DFT results

When TiCoSi (Pnma) is calculated with WC, the density of states within about 0.4 eV of the Fermi energy is 0.761 states/eV per atom.